According to MACE-MPA-0 (machine-learned potential), PdGa (space group Pm-3m) has an ω_max(Γ) of the simulation cell of 177.6 1/cm. According to DFT (PBEsol), RbK2LaCl6 (space group R3) has a lowest ω_opt(Γ) (< 0 if imaginary) of 51.80 1/cm, an average electronic part of the relative permittivity of 2.463, a static refractive index n(0) averaged over directions of 1.569 and a Δn (n_e − n_o) of -0.006. According to PET-OMAD-S (machine-learned potential), Li2MgGa (space group Fm-3m) has a volume per atom of 16.3 Å^3/atom. According to SevenNet-0 (machine-learned potential), PbSnSSe (space group C2/m) (remark: without LO-TO splitting) has a highest-frequency Γ mode without LO–TO splitting of 191 1/cm. At the HSE06 hybrid DFT level, WPt2 (space group Immm) (remark: without LO-TO splitting) shows a highest-frequency Γ mode without LO–TO splitting of 194 1/cm. According to HSE06 hybrid DFT, PtCoO2 (space group R-3m) (+3% (10-10) biaxial strain) has a density of states within about 0.2 eV of the Fermi energy of 0.068 states/eV per atom, a strain energy per atom of 32.09 meV per atom and a half-trace of the in-plane stress tensor (compression negative) of 16.35 GPa. According to r2SCAN+rVV10, TlNbOBr4 (space group C2) (at 3 GPa) has a calculated smallest direct gap of 1.367 eV. At the DFT (PBEsol) level, K2GaCoO4 (space group Pm) shows a compression modulus of 39 GPa. According to r2SCAN meta-GGA, TiSiC2 (space group P-4m2) (at 15 GPa) has a change in cell volume of -6.655 %. According to r2SCAN meta-GGA, SrPtSn2Si (space group I4mm) (remark: without LO-TO splitting) has a highest-frequency Γ mode without LO–TO splitting of 357 1/cm. At the DFT (PBEsol) level, PtZn3 (space group P4/mmm) shows a volume per atom of 14.1 Å^3/atom. At the RPA@r2SCAN level, SnHfO3 (space group R3m) (input structure in space group R3c) shows a ΔE_f of -2.70 eV/atom. At the DFT (PBEsol) level, FrAuS (space group Cmcm) shows an average electronic part of the relative permittivity of 4.669 and a static refractive index n(0) averaged over directions of 2.161. According to HSE06+D3(BJ), ZrTiTe4Br4 (space group C2) has a calculated energy gap of 0.48 eV. At the r2SCAN meta-GGA level, MnGe4 (space group Im-3m) shows a ΔE_f of 0.23 eV/atom. According to MACE-MPA-0 (machine-learned potential), Zn4S2SeTe (space group I-42m) has a C44 of 35.29 GPa, a Poisson's ratio (Voigt–Reuss–Hill average) of 0.299, a longitudinal sound velocity v_l (polycrystalline) of 4.403 km/s, an isotropic aggregate V_S of 2.356 km/s and an elastic Debye temperature θ_D of 274.1 K.